Calculated properties

At the GGA-PBEsol level, Cl substituting for O (site 2 of 3) in ZrMoO5 (C2/c) (1 in 20) (remark: doubtful: it relaxed to a cell whose proportions differ from the given one's by over 8%) shows a total spin magnetic moment of the cell of 1 Bohr magnetons and a largest single-site spin moment (m$_{max}$) of 0.382 Bohr magnetons.
According to LDA, a Ni$_{\mathrm{Si}}$ center (site 3 of 3) in 6H-silicon carbide (P6$_{3}$mc, #186) (1/24 substitution) (remark: doubtful: the moment doesn't fit the electron count, so bands are partly filled on this k-mesh) has a total spin magnetic moment of the cell of 0.867 Bohr magnetons and a largest single-site spin moment (m$_{max}$) of 0.407 Bohr magnetons.
At the r²SCAN level, a Nb$_{\mathrm{Sn}}$ center in SrSnTeO$_{6}$ (P312, #149) (1/6 substitution) shows a total spin magnetic moment of the cell of 1 Bohr magnetons and a largest single-site spin moment (m$_{max}$) of 0.399 Bohr magnetons.
At the PBEsol+U level, a Ti$_{\mathrm{Sc}}$ center (4-fold site) in CaMgSc$_{4}$O$_{8}$ (R3m, #160) (1/16 substitution) shows a total spin magnetic moment of the cell of 1 Bohr magnetons and a largest single-site spin moment (m$_{max}$) of 0.809 Bohr magnetons.
According to mBEEF, a neutral Mg$_{\mathrm{i}}$ center in Mg$_{3}$MoO$_{6}$ (R$\bar{3}$, #148) (calculated in a cell of 40 atoms) has a total spin magnetic moment of the cell of 2 Bohr magnetons and a largest single-site spin moment (m$_{max}$) of 0.814 Bohr magnetons.
At the r2SCAN+D4 level, an As$_{\mathrm{S}}$ center in In$_{4}$Se$_{3}$S (P6$_{3}$mc, #186) (1/6 substitution) (remark: doubtful) shows a total spin magnetic moment of the cell of 0.125 Bohr magnetons and a largest single-site spin moment (m$_{max}$) of 0.041 Bohr magnetons.
At the TM level, a neutral V$_{\mathrm{B}}$ center in a sheet of boron monoselenide (calculated in a cell of 36 atoms) (remark: doubtful) shows a total spin magnetic moment of the cell of 0.333 Bohr magnetons and a largest single-site spin moment (m$_{max}$) of 0.063 Bohr magnetons.
At the r2SCAN+D3(BJ) level, a S$_{\mathrm{As}}$ center in Sr$_{2}$CaNAs (Imma, #74) (1/6 substitution) (remark: doubtful) shows a total spin magnetic moment of the cell of 0.105 Bohr magnetons and a largest single-site spin moment (m$_{max}$) of 0.003 Bohr magnetons.
At the HSEsol level, a neutral V$_{\mathrm{Mn}}$ center in Nb$_{2}$Mn$_{3}$Ge (R$\bar{3}$m, #166) (calculated in a cell of 24 atoms) (remark: doubtful) shows a total spin magnetic moment of the cell of 31.79 Bohr magnetons.
According to TM, a Ga$_{\mathrm{Sn}}$ center in thallium tin trichloride (P$\bar{1}$, #2) (1/6 substitution) has a total spin magnetic moment of the cell of 0.999 Bohr magnetons and a largest single-site spin moment (m$_{max}$) of 0.372 Bohr magnetons.
At the r2SCAN+rVV10 level, Ge substituting for Sn in Ag2MnSnS4 (I-4) (1 in 4) shows a total spin magnetic moment of the cell of 0.000 Bohr magnetons and a largest single-site spin moment (m$_{max}$) of 4.282 Bohr magnetons.
According to GGA-PBEsol, a neutral V$_{\mathrm{H}}$ center in CsHF (C2/m, #12) (calculated in a cell of 24 atoms) has a total spin magnetic moment of the cell of 1 Bohr magnetons and a largest single-site spin moment (m$_{max}$) of 0.031 Bohr magnetons.
At the GAM level, a neutral Co-on-Cl antisite (site 1 of 2) in Sc7CoCl12 (R-3) (40-atom cell) shows a total spin magnetic moment of the cell of 0.000 Bohr magnetons and a largest single-site spin moment (m$_{max}$) of 0.761 Bohr magnetons.
According to r2SCAN+D3(BJ), a vanadium-for-S substitution in gallium(II) sulfide (R$\bar{3}$m, #166) (25% V doping) (remark: doubtful: the moment doesn't fit the electron count, so bands are partly filled on this k-mesh) has a total spin magnetic moment of the cell of 1.796 Bohr magnetons and a largest single-site spin moment (m$_{max}$) of 1.702 Bohr magnetons.
According to GGA-PBEsol, a Cd$_{\mathrm{Ga}}$ center in chalcopyrite silver thiogallate (I$\bar{4}$2d, #122) (1/8 substitution) (remark: doubtful: the moment doesn't fit the electron count, so bands are partly filled on this k-mesh) has a total spin magnetic moment of the cell of 0.678 Bohr magnetons and a largest single-site spin moment (m$_{max}$) of 0.037 Bohr magnetons.
At the GAM level, a neutral V$_{\mathrm{P}}$ center (site 2 of 2) in Ga$_{2}$Al$_{3}$P$_{2}$Sb$_{3}$ (R3m, #160) (calculated in a cell of 40 atoms) (remark: doubtful: the moment doesn't fit the electron count, so bands are partly filled on this k-mesh) shows a total spin magnetic moment of the cell of 0.599 Bohr magnetons and a largest single-site spin moment (m$_{max}$) of 0.065 Bohr magnetons.